Computed values

Crystal & Symmetry & Case & Method & Remark & Result \\
\hline
zinc-blende AlP & - & (110)-oriented surface, 5.8-Å-thick slab & HSE06@PBE & - & VBM depth below vacuum 6.05 eV \\
PtSnS$_{3}$Se & Pm, #6 & Ga$_\text{Sn}$, substituted fraction x = 1/4 & r2SCAN+rVV10 & doubtful: it includes the strain energy of another functional's geometry & substitution energy 0.47 eV \\
2H-WSe$_{2}$ & P6$_{3}$/mmc, #194 & neutral V$_\text{W}$, selenium-rich, 24 atoms/cell & DFT (PBE) & doubtful: it includes the strain energy of another functional's geometry & formation energy E$_{f}$ 2.93 eV \\
Li-Ag compound LiAg & P3m1, #156 & neutral V$_\text{Ag}$ (site 1 of 2), silver-rich, 36 atoms/cell & BLYP & doubtful: it includes the strain energy of another functional's geometry & formation energy E$_{f}$ 0.65 eV \\